First-principles data

Crystal & Symmetry & Case & Theory & Lattice constant a [Å] & c lattice constant [Å] & Volumetric mass density [g/cm³] & avg. NN distance rNN [Å] & min. Sn–1NN distance [Å] & d_max from Sn to its first coordination shell [Å] \\
\hline
Pb2CdSnSe4 & R3m & uniaxially strained by -0.8% along [0001] & HSE06 & 4.270 & 41.21 & 7.361 & 2.977 & 3.003 & 3.005 \\